Calculated properties

Within transition-state theory on rev-vdW-DF2//r²SCAN+rVV10, the reaction O-H* + Mo(C6H6)2 → O-Mo(C6H6)(C6H6·H)* on non-crystalline HfO₂ with 6.7 surface OH groups per square nanometer (surface cell area 1.19 nm², p = 10 Pa) (remark: this method missed its lab check on sticking probabilities; a lower path may exist; one patch of a glass that a learned potential made; with estimated vibrations) is found to have a log10 of the forward rate constant from the adsorbed state (s⁻¹) at 250 °C of -2.0.
Within transition-state theory on HSE06-D3(BJ)//r²SCAN+rVV10, the reaction Mo(cht)(CO)3 → Mo(cht)(CO)2* + CO (Mo(cht)(CO)3 = tricarbonyl(cycloheptatriene)molybdenum) at a full inhibitor layer of trimethoxy(propyl)silane (bound by Si(nPr)(OMe)3 + H* → SiC5H13O2* + CH4O; 2.8 per nm²) on non-crystalline SiO₂ with 4.1 surface OH groups per square nanometer (surface cell area 1.45 nm², p = 10 Pa) (remark: not checked against measurements; a structure isn't fully relaxed; from a constrained structure, not a true saddle; one patch of a glass that a learned potential made; the slab has a lower form; with estimated vibrations) is found to have a log10 of the forward rate constant from the adsorbed state (s⁻¹) at 250 °C of -34.9.
Within transition-state theory on HSE06-D3(BJ)//r²SCAN+rVV10, the reaction Ru(PhEt)(Et-chd) → Ru(PhEt)* + Et-chd (Ru(PhEt)(Et-chd) = (1-ethyl-1,4-cyclohexadiene)(ethylbenzene)ruthenium) at a full inhibitor layer of acetylacetone (enol) (bound by Hacac + NH2* → C5H7O2* + NH3; 3.4 per nm²), less one molecule per cell, on a-Si₃N₄ slab terminated by NH₂ (4.3 nm⁻²) and NH (4.3 nm⁻²) (surface cell area 1.16 nm², p = 10 Pa) (remark: not checked against measurements; from a constrained structure, not a true saddle; its edge-sharing tetrahedra may be unusually reactive; one patch of a glass that a learned potential made; the slab has a lower form; with estimated vibrations) is found to have a log10 of the forward rate constant from the adsorbed state (s⁻¹) at 250 °C of 6.0.
Within transition-state theory on rev-vdW-DF2//r²SCAN+rVV10, the reaction HfCp(NMe2)3 → Hf(C5H5)(NMe2)2* + NMe2* (HfCp(NMe2)3 = (cyclopentadienyl)tris(dimethylamido)hafnium) at a full inhibitor layer of butanethiol (bound by BuSH → C4H9S* + ½ H2; 5.7 per nm²), less one molecule per cell, on bare Ru(0001) (1.57 nm² cell, gas at 10 Pa) (remark: not checked against measurements; from a constrained structure, not a true saddle; with estimated vibrations) is found to have a log10 of the forward rate constant from the adsorbed state (s⁻¹) at 250 °C of -43.7.
Within transition-state theory on rev-vdW-DF2//r²SCAN+rVV10, the reaction Ru(PhEt)(Et-chd) → Ru(PhEt)* + Et-chd* (Ru(PhEt)(Et-chd) = (1-ethyl-1,4-cyclohexadiene)(ethylbenzene)ruthenium) at a full inhibitor layer of butylphosphonic acid (bound by BuPO3H2 → PC4H10O3* + ½ H2; 5.6 per nm²) on bare TiN(100) slab (surface cell area 1.78 nm², p = 10 Pa) (remark: not checked against measurements; a structure isn't fully relaxed; a surface atom is drawn up, over an unknown barrier; from a constrained structure, not a true saddle; its electronic state is in doubt; with estimated vibrations) is found to have a log10 of the forward rate constant from the adsorbed state (s⁻¹) at 250 °C of -93.9.
The reaction MoCl5 → MoCl4* + Cl* at a full inhibitor layer of hexanethiol (bound by HexSH + OH* → C6H13S* + H2O; 4.5 per nm²) on non-crystalline Al₂O₃ with 7.2 surface OH groups per square nanometer (surface cell area 1.11 nm², p = 10 Pa) was studied in transition-state theory on rev-vdW-DF2//r²SCAN+rVV10 (remark: not checked against measurements; a higher saddle may lie on the way; a surface atom is drawn up, over an unknown barrier; an unconfirmed saddle; one patch of a glass that a learned potential made; the slab has a lower form; with estimated vibrations), where its log10 of the forward rate constant from the adsorbed state (s⁻¹) at 400 °C equals -3.1.
The reaction MoO2Cl2 → MoO2Cl* + Cl* at a full inhibitor layer of hexanethiol (bound by HexSH → C6H13* + S* + ½ H2; 2.6 per nm²) on clean (110) facet of Mo (surface cell area 1.54 nm², p = 10 Pa) was studied in transition-state theory on optB88-vdW//r²SCAN+rVV10 (remark: not checked against measurements; a higher saddle may lie on the way; from a constrained structure, not a true saddle; the inhibitors move aside, over an unknown barrier; with estimated vibrations), where its log10 of the forward rate constant from the adsorbed state (s⁻¹) at 400 °C equals 10.8.
The reaction Ru(EtCp)2 → Ru(EtCp)* + EtCp* (Ru(EtCp)2 = bis(ethylcyclopentadienyl)ruthenium) at a full inhibitor layer of butanethiol (bound by BuSH → C4H9* + S* + ½ H2; 2.7 per nm²) on clean (110) facet of W (surface cell area 1.48 nm², p = 10 Pa) was studied in transition-state theory on rev-vdW-DF2//r²SCAN+rVV10 (remark: not checked against measurements; a structure isn't fully relaxed; from a constrained structure, not a true saddle; the inhibitors move aside, over an unknown barrier; with estimated vibrations), where its log10 of the forward rate constant from the adsorbed state (s⁻¹) at 250 °C equals -24.8.